Computed values

DFT-r2SCAN gives Ru2YLaCSi2 (#8) a DOS near E_F (about ±0.2 eV) of 0.402 states/eV per atom.

rev-vdW-DF2 predicts that SnTa2Te4 (#44) has a DOS near E_F (about ±0.2 eV) of 0.354 states/eV per atom.

EV93 predicts that Pt2NbSe4Te2 (#8) (-0.5% [010] uniaxial strain) has a DOS near E_F (about ±0.2 eV) of 0.465 states/eV per atom.

rev-vdW-DF2+SOC gives Mn2FeS4 (#12) a DOS near E_F (about ±0.2 eV) of 0.615 states/eV per atom, a largest local spin magnetic moment μ_spin of 0.901 μ_B and a largest orbital moment magnitude on any atom of 0.002 μ_B.